Y2TeSe2 (space group Immm), Vac_Se, at the chemical potential limit most favorable to the defect; r²SCAN+rVV10 with HSE06 band edges (remark: further charges may be stable); defect formation energy at the valence band maximum (q = +2) -0.71 eV; defect formation energy at the valence band maximum (q = +1) 0.53 eV; defect formation energy at the valence band maximum (q = 0) 2.36 eV
CrCl3 (space group R-3); r²SCAN+U+rVV10; theoretical single-layer band gap 2.82 eV; theoretical smallest vertical gap between same-spin bands of the free-standing layer 2.85 eV
In2O(PO4) (space group P-1), (01-1) facet, top layer O, then O; r2SCAN; azimuthally averaged tensile surface stress 0.1 N/m
YBiO4 (space group P2/c), Cr on Bi's site; r²SCAN with HSE06 band edges (remark: further charges may be stable); (0/1+) defect level above the top of the valence band 2.10 eV; (0/1+) defect level below the bottom of the conduction band 0.06 eV
BaTa2O3(PO4)2(0001) surface (space group R-3m), top layer a half layer of Ba, then O, from the bulk band edges; HSE06; E_vac − E_CBM 1.66 eV
La2(HPO3)3·H2O(001) surface (space group C2/c), top layer H, then O; r2SCAN; position of filled surface states above the valence band edge 0.15 eV; azimuthally averaged tensile surface stress 0.4 N/m
CeSb2(111) surface (space group Cmce), top layer Sb, then Sb and Sb; r²SCAN+rVV10; outward displacement of the outermost Sb atoms relative to the slab centre -0.68 Å
AgCu2PS4 (space group Pmn21), silver vacancy diffusion, ion charge: 1, path: the easiest that leads in all three directions; r²SCAN on a learned potential's paths; 3D migration energy Em restricted to the mobile ion's regular lattice sites 1.45 eV
C26H22Bi2Br6S4(010) surface (space group P-1), top layer Br (out of C2Br), then 2 Br, H, H, C, Bi, Bi, H, H and CHS, from the bulk band edges; r²SCAN+rVV10; E_vac − E_CBM 3.57 eV
tetragonal SiS2 (space group I-42d), F_S; r²SCAN with HSE06 band edges; no. of unpaired electrons for defect charge +1 0.00; no. of unpaired electrons for defect charge 0 1; no. of unpaired electrons for defect charge -1 0.00
BiS2 (space group C2/m), Br_S, Wyckoff site 4i, x = 0.16, y = 0, z = 0.84; r²SCAN+rVV10 with HSE06 band edges; no-phonon line energy for hole trapping by the defect in charge state -1 0.90 eV; dFC (hole capture, initial charge state -1) 0.48 eV; mean phonon energy ħω for hole capture at q = -1 20 meV; lower-bound estimate of the Huang–Rhys parameter S for hole trapping in charge state -1 23.6; classical barrier for nonradiative hole capture in charge state -1 0.09 eV; peak photon energy emitted if hole capture by the -1 charge state is radiative 0.42 eV
diamond-cubic Si, hydrogen diffusing interstitially, 1- charge state; RPA+ on HSE06's orbitals; barrier to long-range migration in 3D 0.47 eV
Sr3Lu2O6(103) surface (space group I4/mmm), top layer Sr, then 2 O, from the bulk band edges; HSE06; E_vac − E_CBM -0.17 eV
Y5ScIn6 (space group Immm), (011) surface, ending in Y over In, Y and In and, on the other side, ending in In over Y; r2SCAN; mean specific surface energy 1.12 J m-2; azimuthally averaged mean surface stress (tensile > 0) 0.7 N/m
Al4SiO8 (space group C2/m), O vacancy, site 4i at 0.36 0 0.54, in the growth that favours it most; r²SCAN with HSE06 band edges (remark: further charges may be stable); defect formation energy at the valence band maximum (q = +2) -4.50 eV; defect formation energy at the valence band maximum (q = +1) -0.59 eV; defect formation energy at the valence band maximum (q = 0) 2.76 eV
La2Mg4IrPd(001) surface (space group Amm2), top layer a half layer of La, then 2 Mg and Ir; r2SCAN; WF 3.03 eV
CaMg3GeN4 (space group Cm), Vac_Ca; r²SCAN with HSE06 band edges; zero-phonon line for electron capture in charge state -1 1.06 eV; E_rel (e⁻ capture at q = -1) 0.45 eV; mean phonon energy Eph for capture of an electron by the -1 charge state 58 meV; lower-bound Huang-Rhys factor for capture of an electron by the defect with charge -1 7.6; classical barrier for nonradiative electron capture in the -1 charge state 0.21 eV; luminescence band maximum for radiative capture of an electron by the defect with charge -1 0.62 eV
rock-salt AmSb; r²SCAN+rVV10; net magnetization 0.00 Bohr magnetons per atom
Mg2PdO4(010) surface (space group Cmmm), top layer a half layer of PdO2, then O, from the bulk band edges; HSE06; ionisation energy 7.72 eV
UTe4Br5(010) surface (space group P-1), top layer Br, then Br and Te, from the bulk band edges; r²SCAN+rVV10; E_vac − E_CBM 5.09 eV
olivine-type MgAl2S4, Sc_Mg; HSE06 (remark: further charges may be stable); (0/1+) defect level above the top of the valence band 3.25 eV; (0/1+) defect level below the bottom of the conduction band 0.81 eV
alpha-Si3N4, Vac_Si, multiplicity 6, Wyckoff letter c, fractional position 0.08, 0.51, 0; HSE06 (remark: further charges may be stable); (2-/1-) defect level above the top of the valence band 2.09 eV; (2-/1-) defect level below the bottom of the conduction band 4.05 eV; (3-/2-) defect level above the top of the valence band 3.83 eV; (3-/2-) defect level below the bottom of the conduction band 2.31 eV; (4-/3-) defect level above the top of the valence band 3.88 eV; (4-/3-) defect level below the bottom of the conduction band 2.25 eV
monoclinic HfO2, Li_i–Vac_Hf complex; HSE06 (remark: the atom fills the vacancy; shallow levels aren't counted); lower limit of the stable charge-state range -3 e
ZnSn0.375Si0.625As2 (space group I-42d), random alloy; r²SCAN+rVV10; alloy formation energy relative to the end members 11.5 meV per atom; solid-solution interaction parameter W 0.196 eV per shared site; density 5.10 g cm⁻³; volume expansion relative to Vegard's rule 0.0 %
BaMo0.1W0.9O4 (space group I41/a), random solid solution; r2SCAN; alloy formation energy relative to the end members 0.0 meV per atom; solid-solution interaction parameter W 0.002 eV per shared site; density 6.19 g cm⁻³; volume expansion relative to Vegard's rule 0.0 %
LiNbCl6 (space group R-3), Ti_Nb; r²SCAN+rVV10 with HSE06 band edges (remark: The perfect crystal gains by a distortion that a defect or a carrier set off in another calculation, so it is probably unstable at 0 K, and these numbers are for the undistorted form); zero-phonon line for electron capture in charge state 0 2.19 eV; E_rel (e⁻ capture at q = 0) 1.46 eV; mean phonon energy Eph for capture of an electron by the 0 charge state 28 meV; lower-bound Huang-Rhys factor for capture of an electron by the defect with charge 0 52.0; classical barrier for nonradiative electron capture in the 0 charge state 0.09 eV; luminescence band maximum for radiative capture of an electron by the defect with charge 0 0.72 eV
Ba8Rh2Au3 (space group C2/m); r2SCAN; net magnetization 0.03 Bohr magnetons per atom
ordered In0.5Al0.5P(001) surface (space group P-4m2), top layer a half layer of In, then P; r2SCAN; surface energy per unit area 1.13 J m-2
Ba3InSe4Br (space group I4/mcm), F_Se; r²SCAN+rVV10 with HSE06 band edges (remark: further charges may be stable); emission FWHM at room temperature for hole capture in charge state -1 0.50 eV
PtGe2(101) surface (space group Pnnm), top layer Ge, then Pt; r2SCAN; surface energy per unit area 0.96 J m-2
C6H3Li2N3O7 (space group P21), (101) surface, ending in O over Li and OH, from the bulk band edges; r²SCAN+rVV10; E_vac − E_CBM 4.08 eV
D019 Co3Pt (space group P63/mmc), single tin impurity atom; r2SCAN (remark: it replaces Pt); enthalpy of solution at saturation 1.46 eV; solute misfit volume 4.6 Å³ per solute atom